1. Fe3B(010) in Pnma, 9.8 Å thick film: DFT-PBEsol net magnetic moment μ 1.50 μB/atom
2. Ta2VO6(11-20) in P-31m, 7.7 Å thick film: LDA+U net magnetic moment μ 0.26 μB/atom
3. TiCrN(100) in P4/nmm, 4.4 Å thick film: MS1 (remark: doubtful) net magnetic moment μ 0.47 μB/atom
4. CoRe2O8 in P-3m1, sheet, 1 layer: DFT-HSE06 net magnetic moment μ 0.27 μB/atom
5. Fe4CoAl in P4/mmm: DFT-PBEsol net magnetic moment μ 1.44 μB/atom
6. PuBr3 in Cmcm: LDA (VWN) net magnetic moment μ 1.25 μB/atom
7. Mn3Ge(311) in Pm-3m, 6.5 Å thick film: DFT-HSE06 net magnetic moment μ 2.74 μB/atom
8. FrVTe2 in C2/c: DFT-r2SCAN net magnetic moment μ 0.50 μB/atom
9. Fe6Co, (11-20)-oriented slab, approximately 10 Å thick, {321} in cubic notation, with aluminum replacing the outermost iron: DFT-PBEsol net magnetic moment μ 1.88 μB/atom
10. CsCeS2(11-20) in R-3m, 4.2 Å thick film: DFT-PBEsol net magnetic moment μ 0.25 μB/atom
11. Fe2Pd3Au(110) in P4/mmm, 7.7 Å thick film: DFT-HSE06 net magnetic moment μ 1.28 μB/atom
12. PdNiP, (100)-oriented slab, ≈14-Å-thick layer with the outermost Ni substituted by Mn, indices in the ordered crystal's lattice basis: DFT-PBEsol net magnetic moment μ 0.25 μB/atom
13. CaMn2Bi2(010) in P2_1/m, 8.1 Å thick film: DFT-PBEsol (remark: not the ground state) net magnetic moment μ 1.38 μB/atom
14. Cr4InAlC2 in P-6m2, (11-20) surface, 5.7 Å film: DFT-PBEsol net magnetic moment μ 0.49 μB/atom
15. ErCo2Si2 in I4/mmm: PBEsol+SOC net magnetic moment μ 0.49 μB/atom
16. GdPdSb(10-10) in P6_3mc, 3.9 Å thick film: DFT-r2SCAN net magnetic moment μ 2.41 μB/atom
17. GdNbO4 in P2/c, (010) surface, 10.9 Å film: DFT-PBEsol net magnetic moment μ 1.17 μB/atom
18. Fe4Co in Fmmm: DFT-HSE06 net magnetic moment μ 2.59 μB/atom
19. perovskite TmMnO3: DFT-r2SCAN net magnetic moment μ 1.12 μB/atom
20. Fe2Co2PtNi in P-3m1: DFT-HSE06 net magnetic moment μ 1.86 μB/atom
21. FePt2, (10-10)-oriented slab, ~13 Å thick, outermost Fe replaced by Ru: DFT-r2SCAN net magnetic moment μ 1.17 μB/atom
22. Co3B(100) in Pnma, 10.2 Å thick film: DFT-r2SCAN net magnetic moment μ 1.13 μB/atom
23. FeCoPt2O6 in Cmmm: vdW-DF net magnetic moment μ 0.50 μB/atom
24. Pd3Ni2(010) in C2/c, 13.1 Å thick film: DFT-PBEsol net magnetic moment μ 0.51 μB/atom